- Li8Pd in I4/mmm, No. 139: SG4 density of states within about 0.2 eV of the Fermi level 0.394 states/eV per atom
- Fe4IrTi in F-43m, No. 216: vdW-DF-cx density of states within about 0.2 eV of the Fermi level 1.204 states/eV per atom, spin polarisation near the Fermi level -10.43 %, largest spin moment on one atom 1.658 μB
- Si3Ge6C in R3m, +2% uniaxial strain along [0001], other dimensions held: DFT-r2SCAN density of states within about 0.2 eV of the Fermi level 0.053 states/eV per atom, energy relative to the unstrained cell 4.773 meV/atom, uniaxial stress, positive in tension 3.884 GPa
- Cu5Li4 in I4/mmm, No. 139: DFT-PBEsol density of states within about 0.2 eV of the Fermi level 0.290 states/eV per atom
- Mo2NbS3Se3 in P3m1, No. 156, -0.5% uniaxial strain along [1-100]: r2SCAN+D3(BJ) density of states within about 0.2 eV of the Fermi level 0.302 states/eV per atom, energy relative to the unstrained cell 0.285 meV/atom, uniaxial stress, positive in tension -0.886 GPa
- COV2 in P6_3/mmc, No. 194, +1.2% shear strain between [0001] and [1-100]: WC density of states within about 0.2 eV of the Fermi level 0.607 states/eV per atom
- B2Ni3Y in P6/mmm, No. 191, on the lattice of YRh3B2: DFT-HSE06 density of states within about 0.2 eV of the Fermi level 0.344 states/eV per atom, spin polarisation near the Fermi level 9.54 %, largest spin moment on one atom 0.102 μB
- PtRu7 in P-6m2, No. 187: DFT-PBEsol density of states within about 0.2 eV of the Fermi level 0.843 states/eV per atom
- Nb2Mo2CN3 in P3m1, +2.4% uniaxial strain along [0001]: BLYP density of states within about 0.2 eV of the Fermi level 0.380 states/eV per atom
- CoSe in P4_2/mmc, No. 131: MS0 density of states within about 0.2 eV of the Fermi level 0.800 states/eV per atom, mean Fermi velocity 3.299 10⁵ m/s
- Al2MnNi3 in P4/mmm, No. 123: OFR2 density of states within about 0.2 eV of the Fermi level 0.519 states/eV per atom, spin polarisation near the Fermi level -23.65 %, largest spin moment on one atom 3.574 μB
- Au5CaGa2 in Immm, No. 71: rev-vdW-DF2 density of states within about 0.2 eV of the Fermi level 0.396 states/eV per atom
- AlCuZr2 in P4/mmm, No. 123: DFT-r2SCAN density of states within about 0.2 eV of the Fermi level 0.572 states/eV per atom, mean Fermi velocity 3.904 10⁵ m/s, shear modulus (Hill average) 47.67 GPa, Young's modulus (Hill average) 125.6 GPa, elastic constant C11 152.5 GPa, elastic constant C12 82.36 GPa
- Nb3Ru in Pm-3n, No. 223, +1% uniaxial strain along [111]: DFT-r2SCAN density of states within about 0.2 eV of the Fermi level 0.669 states/eV per atom, energy relative to the unstrained cell 0.846 meV/atom, uniaxial stress, positive in tension 1.599 GPa
- Al3GaLa2Pd4 in P-4m2, No. 115, -1.2% uniaxial strain along [001]: MS-PBEl density of states within about 0.2 eV of the Fermi level 0.641 states/eV per atom, energy relative to the unstrained cell 0.380 meV/atom, uniaxial stress, positive in tension -0.631 GPa
- MgPb2S5Sn2 in R3m, No. 160, at 6 GPa: DFT-HSE06 density of states within about 0.2 eV of the Fermi level 0.021 states/eV per atom
- AlCoGa in P4_2/mmc, No. 131: M06-SX density of states within about 0.2 eV of the Fermi level 0.276 states/eV per atom
- Au3Mg in I4/mmm, No. 139: DFT-r2SCAN density of states within about 0.2 eV of the Fermi level 0.279 states/eV per atom, mean Fermi velocity 12.33 10⁵ m/s
- Mo5N3W in P3m1, No. 156, +3% biaxial strain in the (0001) plane, other dimensions held: r2SCAN+SOC density of states within about 0.2 eV of the Fermi level 0.581 states/eV per atom, energy relative to the unstrained cell 47.24 meV/atom, mean in-plane stress, positive in tension 19.53 GPa
- U2Zr in P6/mmm, No. 191: DFT-HSE06 density of states within about 0.2 eV of the Fermi level 1.072 states/eV per atom, mean Fermi velocity 3.184 10⁵ m/s
- Ti3Nb2C4 in C2/m, -3.6% biaxial strain in the (010) plane: WC density of states within about 0.2 eV of the Fermi level 0.344 states/eV per atom
- Cs2F6KTi in Fm-3m, No. 225, -2.25% biaxial strain in the (111) plane: MS-PBEl (remark: doubtful: the cells may be in different spin or electronic states, so their differences needn't come from the stated change) density of states within about 0.2 eV of the Fermi level 0.559 states/eV per atom
- CoSmY in Immm, No. 71: DFT-PBEsol (remark: doubtful) density of states within about 0.2 eV of the Fermi level 3.653 states/eV per atom, spin polarisation near the Fermi level 77.92 %, largest spin moment on one atom 5.540 μB
- In2PSb in P-4m2, No. 115, at 6 GPa: r2SCAN+SOC density of states within about 0.2 eV of the Fermi level 0.346 states/eV per atom, mean Fermi velocity 10.68 10⁵ m/s
- Al5Ni4Ru in P4/mmm, No. 123, +0.75% uniaxial strain along [001]: OFR2 density of states within about 0.2 eV of the Fermi level 0.458 states/eV per atom
- InSnTi in Cmcm, No. 63: DFT-r2SCAN density of states within about 0.2 eV of the Fermi level 0.541 states/eV per atom
- Nb4W5 in P-3m1, No. 164: MS-B86bl density of states within about 0.2 eV of the Fermi level 0.524 states/eV per atom
- Cu2Sb2Th in P-3m1, No. 164, +2.25% biaxial strain in the (0001) plane: DFT (LDA) density of states within about 0.2 eV of the Fermi level 0.119 states/eV per atom
- F3InNb in Pm-3m, No. 221: DFT-r2SCAN density of states within about 0.2 eV of the Fermi level 1.324 states/eV per atom
- Cr7Pb in I4/mmm, No. 139, on the lattice of Cr7Ga: DFT-r2SCAN (remark: doubtful) density of states within about 0.2 eV of the Fermi level 0.488 states/eV per atom, spin polarisation near the Fermi level -82.08 %, shear modulus (Hill average) 108.3 GPa, Young's modulus (Hill average) 255.4 GPa, elastic constant C11 263.1 GPa, elastic constant C12 34.04 GPa
- PtSi4Ti2Zr in Pm, No. 6, +1.6% biaxial strain in the (001) plane: AM05 density of states within about 0.2 eV of the Fermi level 0.524 states/eV per atom
- Cr2Hf2C3 in R3m: DFT-r2SCAN (remark: doubtful: the average over energy may be far from the value at the Fermi level itself, and can even change the other way) density of states within about 0.2 eV of the Fermi level 0.245 states/eV per atom